Calculated properties

A Ge vacancy next to the F interstitial (Va_Ge–F_i) in diamond-cubic Ge (at the measured lattice, charge -1, spin 1, about Cs symmetry, nucleus: Ge with 4 Ge at 2.45 to 2.53 Å, 4.39 Å from the atom with the most spin, mean of 2 alike) was studied in DD-PBE0 on HSE06 geometries (remark: the ground state is unsure; probably depends on the cell's size), where its Voronoi atomic spin population ρ equals 0.055 electrons.

Interstitial Os (Os_i) diffusion in orthorhombic NiSi (Pnma) (axes b < a < c) was studied in RPBE on r2SCAN geometries (remark: not checked against measurements), where its migration barrier Em (∥ [010]) equals 2.97 eV, its upper bound on the migration barrier within the (001) plane equals 3.43 eV, its upper bound on the 3D migration barrier equals 3.43 eV, its formation energy of the highest transition state for Os migration, referenced to bulk Os equals 3.97 eV, its relative energy of the true interstitial configuration, referenced to the most stable configuration with the atom on a host site equals 2.13 eV and its interstitial migration energy Em along a path that never takes a substitutional site equals 1.79 eV.

deposition of iridium on Ir(100) by thermal ALD cycles of Ir(CF3COCHCOCF3)(CO)2/O2/H2 (doses: 10 Pa for 2 s then 100 Pa for 10 s then 100 Pa for 10 s, with 5 s purges, hfac: hexafluoroacetylacetonate) was studied in a mean-field microkinetic model on RPBE//rev-vdW-DF2 (worse than guessing on published processes) (remark: this model missed its lab check; the model has no sink for the precursor's carbon, so any that stays limits growth; etching; that may be false, as this functional puts deposition too far uphill; etching may be this functional's error), where its net Ir deposition per ALD cycle at 100 °C equals -20000 atoms/nm², its net Ir deposition per ALD cycle at 200 °C equals -1.2e+07 atoms/nm², its net Ir deposition per ALD cycle at 300 °C equals -8.8e+06 atoms/nm² and its net Ir deposition per ALD cycle at 400 °C equals -6.5e+06 atoms/nm².

An O atom (bonded to 3 In; 3.15 Å from the defect) at an O vacancy (charge +2; the missing O was bonded to 2 In, 1 Ga and 1 Zn; nearest metals In at 2.3 Å, In at 2.5 Å, Ga at 2.5 Å, Zn at 2.5 Å and In at 3.3 Å) in In-Ga-Zn oxide (amorphous, 1:2:1 metal atomic ratio) was studied in r2SCAN (remark: such values missed their lab check; a learned potential made the glass), where its ¹⁷O quadrupole coupling constant (C_Q) equals 5.07 MHz and its asymmetry ηQ of the quadrupole coupling tensor equals 0.54.

Within r2SCAN molecular dynamics, one impact of a neutral 25 eV Ar atom on initially bare TiN(100), after 5.6 exchanges per nm² of N for O (incident along the normal, on a line that passes 1.02 Å from O at the top and 1.35 Å from Ti 0.2 Å below the top, slab at 0 K, depths below the host's highest atom, negative above it) (remark: one trajectory, not a mean) is found to have a kinetic energy (KE) of the bombarding particle after 1.2 fs of 25.03 eV, a kinetic energy (KE) of the bombarding particle after 7.1 fs of 25.02 eV, a kinetic energy (KE) of the bombarding particle after 13 fs of 24.85 eV, a kinetic energy (KE) of the bombarding particle after 18.9 fs of 23.38 eV, a kinetic energy (KE) of the bombarding particle after 26.3 fs of 15.12 eV and a kinetic energy (KE) of the bombarding particle after 31.9 fs of 6.65 eV.

B on the Ga site next to a Ga interstitial (B_Ga–Ga_i) in wurtzite GaN (P63mc) (charge 0, spin 1/2, about Cs symmetry, nucleus: N with 1 B at 1.32 Å and 2 Ga at 1.88 Å, with the most spin) was studied in r2SCAN on HSE06 geometries (remark: the sign means little, as η is near 1), where its CQ(¹⁴N) equals -3.03 MHz.

Within HSE06 on r2SCAN geometries, an In atom (bonded to 6 O; 3.44 Å from the defect) at an O vacancy with one H 2.8 Å away (charge -1; as H on metal; the missing O was bonded to 4 In; the metals nearest to the vacant site are In at 1.8 Å, In at 2.1 Å, In at 2.1 Å, In at 2.6 Å and In at 3.7 Å) in a-In2O3 (remark: such values missed their lab check, which had only other elements; a learned potential made the glass; it may ionize in a larger cell; metals trap two of the electrons, and in HSE06 such forms are almost never as stable as charge +1) is found to have a ¹¹⁵In C_Q of 192 MHz.

A Mo atom (in MoO2; bonded to 2 O, and to 3 O of the surface) of the adsorbed product of the step O-H* + O-MoO2Cl* → (O)2MoO2* + HCl (earlier: MoO2Cl2 binds at O-H and loses Cl as HCl) on hydroxylated m-HfO2(001) at a bridging OH coverage of 7.6 nm⁻² (coverage 0.95 per nm²) was studied in r2SCAN on r2SCAN+rVV10 geometries (remark: the product may have lower forms), where its Q_Bader of Mo (ground state) equals 2.69 e.

An F atom (bonded to Mo, and to Ti of the surface; one of 2 alike) of intact adsorbed MoF6 on pristine (101) facet of anatase TiO2 (coverage 0.86 per nm²) was studied in PBEsol ΔSCF on r2SCAN+rVV10 geometries (remark: not checked against measurements; at best metastable, as a reacted form is lower), where its ΔBE(F 1s) vs. F bonded to Mo in MoF6(g) equals -2.52 eV.

Within rev-vdW-DF2, the reaction H2* → 2 H* on Si-terminated MnP-type RhSi(011) (axes b < a < c) precovered with 8.8 Cl per nm² (1.58 nm² cell) (remark: this method missed its lab check on clean surfaces' barriers) is found to have an Ea from the adsorbed reactant of 0.07 eV, a reverse Ea relative to isolated adsorbed products of 0.63 eV and an ETS relative to the gas-phase reactant of -0.07 eV.

Within rev-vdW-DF2 on r2SCAN+rVV10 geometries, one CH4 molecule on free-standing monolayer h-BN with a 16-atom hole (four rings, fused as in pyrene) whose 10 rim atoms each carry one H (the relaxed defect's two sides differ, and one is called the upper) (remark: r2SCAN+rVV10 missed its lab check on the few such cases measured) is found to have an adsorption energy (in its physisorption well on the way in from above, negative if bound) of -0.161 eV.

Within r2SCAN, S on the C site next to a vacant C site (SC–VC) in 4H-SiC (P63mc) (4H polytype, charge +2, on the C site with 4 Si at 1.89 Å and the C site with 4 Si at 1.88 to 1.90 Å) is found to have a mean Bader charge on 2 Si atoms at 3.3 Å from the defect centre of 2.71 e, a mean Bader charge on 2 C atoms at 3.3 Å from the defect centre of -2.65 e, a Bader effective charge of an individual C atom at a distance of 4.0 Å from the defect center of -2.71 e and a Bader effective charge of an individual C atom at a distance of 4.4 Å from the defect center of -2.65 e.